Formula; System; Method; Remark; O 1s binding energy shift in the initial-state approximation, relative to the O mean in the pristine film [eV]; Defect-induced initial-state shift in the O 1s binding energy of the same atom [eV]
a-InGaZnO4; "O atom (bonded to 2 In and 1 Ga; 2.88 Å from the defect) at interstitial H (charge -1; as H on metal; nearest metals Zn at 1.7 Å, In at 1.9 Å, Zn at 2.4 Å, In at 3.1 Å and Ga at 3.5 Å)"; r²SCAN; "not checked against measurements; a learned potential made the glass; usually not the lowest form at this charge; without the cell's charged background, about 0.2 eV higher per unit of positive charge; with the core hole its sign may differ"; -0.42; -0.15
amorphous In-Ga-Zn oxide (In:Ga:Zn = 2:1:2); "O atom (bonded to 2 Ga and 1 Zn; 3.61 Å from the defect) at an O vacancy (charge +2; the missing O was bonded to 1 In and 2 Ga; nearest metals Ga at 2.6 Å, In at 2.7 Å, Ga at 2.8 Å, Zn at 3.3 Å and Ga at 3.3 Å)"; r²SCAN; "not checked against measurements; a learned potential made the glass; without the cell's charged background, about 0.2 eV higher per unit of positive charge; with the core hole its sign may differ"; -0.03; 0.32
amorphous In-Ga-Zn-O (In:Ga:Zn = 1:3:6); "O atom (neighbours Zn at 1.86 Å (which has 3 O), Zn at 2.00 Å (4 O), Zn at 2.03 Å (4 O), In at 2.17 Å (5 O); 2.91 Å from the defect) at an O vacancy holding one H (charge +1; as H on metal; the missing O was bonded to 1 In and 2 Zn; nearest metals Zn at 1.9 Å, In at 2.1 Å, Zn at 2.4 Å, Zn at 3.0 Å and Zn at 3.0 Å)"; r²SCAN; "not checked against measurements; a learned potential made the glass; without the cell's charged background, about 0.2 eV higher per unit of positive charge; with the core hole its sign may differ"; 0.77; 0.47
amorphous In-Ga-Zn-O (In:Ga:Zn = 1:3:2); "O atom (bonded to 2 Ga and 1 Zn; 3.84 Å from the defect) at an O vacancy holding two H (charge 0; as two H on metals; the missing O was bonded to 2 In and 1 Ga; nearest metals In at 1.8 Å, Ga at 1.8 Å, In at 2.3 Å, Ga at 3.1 Å and Ga at 3.2 Å)"; r²SCAN; "not checked against measurements; a learned potential made the glass; with the core hole its sign may differ"; 0.16; -0.02
amorphous In-Ga-Zn-O (In:Ga:Zn = 2:3:1); "O atom (bonded to 1 In and 2 Ga; 3.28 Å from the defect) at interstitial H (charge +1; as a hydroxyl; nearest metals Ga at 2.4 Å, Ga at 2.5 Å, Ga at 2.8 Å, Ga at 2.8 Å and In at 3.2 Å)"; r²SCAN; "not checked against measurements; a learned potential made the glass; without the cell's charged background, about 0.2 eV higher per unit of positive charge; with the core hole its sign may differ"; -0.40; 0.08
amorphous Ga2O3; "O atom (of a hydroxyl; neighbours Ga at 1.92 Å (which has 5 O), Ga at 1.99 Å (6 O); H at 0.972 Å; 0.97 Å from the defect) at interstitial H (charge -1; as a hydroxyl; nearest metals Ga at 2.3 Å, Ga at 2.5 Å, Ga at 2.6 Å, Ga at 2.9 Å and Ga at 3.2 Å)"; r²SCAN; "not checked against measurements; a learned potential made the glass; metals trap two of the electrons, and in HSE06 such forms are almost never as stable as charge +1; includes a lasting rearrangement of the glass; without the cell's charged background, about 0.2 eV higher per unit of positive charge; with the core hole its sign may differ"; 0.32; 0.65
a-In2O3; "O atom (bonded to 4 In; 3.73 Å from the defect) at an O vacancy holding two H (charge 0; as two H on metals; the missing O was bonded to 4 In; nearest metals In at 2.0 Å, In at 2.2 Å, In at 2.3 Å, In at 2.6 Å and In at 3.7 Å)"; r²SCAN; "not checked against measurements; a learned potential made the glass; with the core hole its sign may differ"; 0.26; 0.05
amorphous In-Ga-Zn-O (In:Ga:Zn = 1:1:2); "O atom (bonded to 2 In and 2 Zn; 3.34 Å from the defect) at interstitial H (charge +1; as a hydroxyl; nearest metals Zn at 2.6 Å, In at 2.6 Å, In at 2.8 Å, Zn at 2.8 Å and Ga at 3.0 Å)"; r²SCAN; "not checked against measurements; a learned potential made the glass; without the cell's charged background, about 0.2 eV higher per unit of positive charge; with the core hole its sign may differ"; 0.38; 0.20
amorphous In-Ga-Zn-O (In:Ga:Zn = 5:1:6); "O atom (bonded to 2 In and 1 Zn; to 4 In without the defect; 2.53 Å from the defect) at interstitial H (charge -1; as H on metal; nearest metals In at 1.9 Å, In at 1.9 Å, In at 2.8 Å, Zn at 3.0 Å and Zn at 3.2 Å)"; r²SCAN; "not checked against measurements; a learned potential made the glass; usually not the lowest form at this charge; without the cell's charged background, about 0.2 eV higher per unit of positive charge; with the core hole its sign may differ"; -0.43; -0.46
In-Ga-O in the amorphous phase (In:Ga at. ratio 3:1); "O atom (bonded to 3 In; 3.78 Å from the defect) at interstitial H (charge +1; as a hydroxyl; nearest metals In at 2.6 Å, In at 2.6 Å, Ga at 2.8 Å, In at 2.8 Å and In at 3.2 Å)"; r²SCAN; "not checked against measurements; a learned potential made the glass; includes a lasting rearrangement of the glass; without the cell's charged background, about 0.2 eV higher per unit of positive charge; with the core hole its sign may differ"; -0.10; -0.05
amorphous In-Ga-Zn oxide (In:Ga:Zn = 5:1:3); "O atom (bonded to 2 In and 1 Zn; to 1 In and 2 Zn without the defect; 2.85 Å from the defect) at interstitial H (charge -1; as a hydroxyl; nearest metals Zn at 2.4 Å, In at 2.6 Å, Zn at 2.6 Å, In at 2.7 Å and Zn at 2.9 Å)"; r²SCAN; "not checked against measurements; a learned potential made the glass; it may ionize in a larger cell; metals trap two of the electrons, and in HSE06 such forms are almost never as stable as charge +1; includes a lasting rearrangement of the glass; without the cell's charged background, about 0.2 eV higher per unit of positive charge; with the core hole its sign may differ"; -1.04; -0.46
amorphous In-Ga-Zn-O (In:Ga:Zn = 1:2:1); "O atom (bonded to 1 In and 2 Ga; 3.09 Å from the defect) at an O vacancy (charge 0; the missing O was bonded to 2 Ga and 1 Zn; nearest metals Ga at 1.5 Å, Ga at 1.6 Å, Zn at 2.1 Å, Zn at 3.4 Å and Ga at 3.5 Å)"; r²SCAN; "not checked against measurements; a learned potential made the glass; with the core hole its sign may differ"; -0.12; -0.09
amorphous In-Ga-Zn-O (In:Ga:Zn = 3:1:2); "O atom (bonded to 3 In and 1 Zn; 2.43 Å from the defect) at interstitial H (charge +1; as a hydroxyl; nearest metals In at 2.6 Å, In at 2.7 Å, In at 2.8 Å, Ga at 2.8 Å and In at 2.9 Å)"; r²SCAN; "not checked against measurements; a learned potential made the glass; without the cell's charged background, about 0.2 eV higher per unit of positive charge; with the core hole its sign may differ"; 0.10; 0.17
In-Zn-O in the amorphous phase (In:Zn at. ratio 5:1); "O atom (bonded to 2 In and 2 Zn; 3.37 Å from the defect) at an O vacancy holding one H (charge +1; as H on metal; the missing O was bonded to 4 In; nearest metals In at 2.0 Å, In at 2.2 Å, In at 2.8 Å, In at 3.0 Å and In at 3.6 Å)"; r²SCAN; "not checked against measurements; a learned potential made the glass; without the cell's charged background, about 0.2 eV higher per unit of positive charge; with the core hole its sign may differ"; 0.39; 0.01
amorphous Ga-Zn oxide (Ga:Zn = 5:1); "O atom (bonded to 2 Ga and 2 Zn; 3.51 Å from the defect) at an O vacancy (charge +2; the missing O was bonded to 3 Ga; nearest metals Ga at 2.3 Å, Ga at 2.3 Å, Ga at 2.6 Å, Ga at 2.8 Å and Ga at 3.5 Å)"; r²SCAN; "not checked against measurements; a learned potential made the glass; without the cell's charged background, about 0.2 eV higher per unit of positive charge; with the core hole its sign may differ"; 0.31; -0.16
amorphous In-Ga-Zn-O (In:Ga:Zn = 4:2:3); "O atom (neighbours Zn at 2.09 Å (which has 3 O), In at 2.12 Å (5 O), In at 2.15 Å (6 O), In at 2.20 Å (6 O); 2.58 Å from the defect) at an O vacancy holding one H (charge +1; as H on metal; the missing O was bonded to 1 In, 1 Ga and 2 Zn; nearest metals Zn at 1.8 Å, Zn at 2.1 Å, In at 2.5 Å, Ga at 2.9 Å and Zn at 3.4 Å)"; r²SCAN; "not checked against measurements; a learned potential made the glass; without the cell's charged background, about 0.2 eV higher per unit of positive charge; with the core hole its sign may differ"; 0.42; 0.35
amorphous In-Ga-Zn oxide (In:Ga:Zn = 3:2:1); "O atom (bonded to 3 In and 1 Ga; 2.63 Å from the defect) at an O vacancy holding one H (charge -1; as H on metal; the missing O was bonded to 2 In and 2 Ga; nearest metals In at 2.0 Å, In at 2.3 Å, Ga at 2.3 Å, Ga at 2.3 Å and In at 2.9 Å)"; r²SCAN; "not checked against measurements; a learned potential made the glass; it may ionize in a larger cell; metals trap two of the electrons, and in HSE06 such forms are almost never as stable as charge +1; without the cell's charged background, about 0.2 eV higher per unit of positive charge; with the core hole its sign may differ"; 0.01; -0.06
amorphous In-Ga-Zn oxide (In:Ga:Zn = 3:1:1); "O atom (bonded to 1 In, 1 Ga and 1 Zn; 2.43 Å from the defect) at interstitial H (charge -1; as a hydroxyl; nearest metals Zn at 2.3 Å, Zn at 2.5 Å, In at 2.5 Å, In at 2.8 Å and Ga at 3.0 Å)"; r²SCAN; "not checked against measurements; a learned potential made the glass; metals trap two of the electrons, and in HSE06 such forms are almost never as stable as charge +1; includes a lasting rearrangement of the glass; without the cell's charged background, about 0.2 eV higher per unit of positive charge; with the core hole its sign may differ"; -0.35; -0.04
amorphous In-Ga-Zn-O (In:Ga:Zn = 1:1:4); "O atom (neighbours Zn at 1.98 Å (which has 3 O), Zn at 1.98 Å (4 O), In at 2.09 Å (5 O), In at 2.18 Å (6 O); 2.69 Å from the defect) at an O vacancy holding two H (charge 0; as two H on metals; the missing O was bonded to 1 In and 3 Zn; nearest metals Zn at 1.9 Å, Zn at 2.1 Å, Zn at 2.3 Å, In at 2.6 Å and Zn at 3.1 Å)"; r²SCAN; "not checked against measurements; a learned potential made the glass; with the core hole its sign may differ"; 0.46; 0.50
amorphous In-Ga-Zn-O (In:Ga:Zn = 2:1:1); "O atom (bonded to 2 In and 2 Zn; 3.91 Å from the defect) at interstitial H (charge -1; as H on metal; nearest metals Zn at 1.6 Å, Ga at 1.8 Å, In at 3.0 Å, In at 3.2 Å and Zn at 3.3 Å)"; r²SCAN; "not checked against measurements; a learned potential made the glass; usually not the lowest form at this charge; without the cell's charged background, about 0.2 eV higher per unit of positive charge; with the core hole its sign may differ"; -0.20; -0.03
In-Zn-O in the amorphous phase (In:Zn at. ratio 1:2); "O atom (bonded to 3 In and 1 Zn; 3.45 Å from the defect) at interstitial H (charge -1; as a hydroxyl; nearest metals Zn at 2.3 Å, Zn at 2.6 Å, Zn at 2.6 Å, Zn at 2.6 Å and Zn at 2.7 Å)"; r²SCAN; "not checked against measurements; a learned potential made the glass; it may ionize in a larger cell; metals trap two of the electrons, and in HSE06 such forms are almost never as stable as charge +1; without the cell's charged background, about 0.2 eV higher per unit of positive charge; with the core hole its sign may differ"; -0.05; 0.04